single Ca atom adsorbed on unsupported monolayer h-BN with an O-substituted B vacancy (3 rim sites occupied by O), at the saddle point for penetration through the sheet by r2SCAN+rVV10 -> atom-to-midplane distance of the sheet 0.35 Å, Bader charge on the Ca atom 1.49 e, site-projected moment of Ca (Hirshfeld scheme) 0.00 μB, total magnetization 0 μB, shortest Ca–O interatomic distance 2.17 Å, shortest Ca–B interatomic distance 2.30 Å
one Cu atom adsorbed on 2% biaxially tensile-strained free-standing monolayer h-BN with a single B vacancy, relaxed adsorption geometry by r2SCAN+rVV10 (remark: this method missed its lab check) -> atom-to-midplane distance of the sheet 0.80 Å
one Ag atom on free-standing intact monolayer h-BN under 4% biaxial tension, at the saddle point for penetration through the sheet by r2SCAN+rVV10 -> atom-to-midplane distance of the sheet 0.14 Å, Bader charge on the Ag atom 0.34 e, site-projected moment of Ag (Hirshfeld scheme) 0.24 μB, total magnetization 1 μB, shortest Ag–B interatomic distance 2.01 Å, shortest Ag–N interatomic distance 2.03 Å
single Ti atom on freestanding graphene with a H-terminated four-atom hole (one C and its three neighbours), one H on each of 6 rim atoms, at its most stable site by r2SCAN+rVV10 -> atom-to-midplane distance of the sheet 0.43 Å, Bader charge on the Ti atom 1.23 e, site-projected moment of Ti (Hirshfeld scheme) 1.83 μB, total magnetization 2 μB, shortest Ti–C interatomic distance 2.19 Å
Ir adatom on suspended single-layer 1H-MoS2 with a single Nb_Mo substitution, relaxed adsorption geometry by r2SCAN+rVV10 (remark: this method missed its lab check) -> atom-to-midplane distance of the sheet 2.69 Å
one V atom on free-standing graphene with a divacancy rebuilt as three pentagons and three heptagons, at the transition state for passing through by r2SCAN+rVV10 -> atom-to-midplane distance of the sheet 0.00 Å, Bader charge on the V atom 1.36 e, site-projected moment of V (Hirshfeld scheme) 1.06 μB, total magnetization 1 μB, shortest V–C interatomic distance 1.85 Å, energy penalty for distorting the sheet 5.40 eV
single Sn atom on freestanding pristine monolayer 1H-TaS2, at the saddle point for penetration through the sheet by rev-vdW-DF2 -> atom-to-midplane distance of the sheet 1.17 Å, Bader charge on the Sn atom 0.86 e, site-projected moment of Sn (Hirshfeld scheme) 0.00 μB, total magnetization 0 μB, shortest Sn–S interatomic distance 2.35 Å, shortest Sn–Ta interatomic distance 2.69 Å
single Ne atom on a pristine freestanding 1H-WSe2 monolayer, at the physisorption minimum by r2SCAN+rVV10 -> distance to the membrane center plane 4.66 Å, Ne Bader charge -0.01 e, distance from the guest Ne to the nearest Se atom in the sheet 3.54 Å, maximum atomic displacement in the sheet 0.00 Å, total spin moment M_s 0.00 μB
single Sn atom on freestanding 1H-phase WS2 monolayer with two S vacancies on opposite faces at nearest sites, at the saddle point for penetration through the sheet by r2SCAN+rVV10 -> atom-to-midplane distance of the sheet 0.84 Å, Bader charge on the Sn atom 0.11 e, site-projected moment of Sn (Hirshfeld scheme) 0.00 μB, total magnetization 0 μB, shortest Sn–W interatomic distance 2.56 Å, energy penalty for distorting the sheet 5.88 eV
isolated Pd atom on a suspended pristine GaS monolayer, at the saddle point for penetration through the sheet by r2SCAN+rVV10 -> atom-to-midplane distance of the sheet 1.06 Å, Bader charge on the Pd atom -0.16 e, site-projected moment of Pd (Hirshfeld scheme) 0.00 μB, total magnetization 0 μB, shortest Pd–Ga interatomic distance 2.36 Å, shortest Pd–S interatomic distance 2.52 Å
one Pt atom adsorbed on 2% biaxially tensile-strained free-standing monolayer h-BN with a single B vacancy, at the saddle point for penetration through the sheet by r2SCAN+rVV10 -> atom-to-midplane distance of the sheet 0.00 Å, Bader charge on the Pt atom 0.81 e, site-projected moment of Pt (Hirshfeld scheme) 0.46 μB, total magnetization 1 μB, shortest Pt–N interatomic distance 1.87 Å, energy penalty for distorting the sheet 1.01 eV
isolated Sn atom on a suspended pristine InSe monolayer, relaxed adsorption geometry by r2SCAN+rVV10 (remark: this method missed its lab check) -> atom-to-midplane distance of the sheet 4.39 Å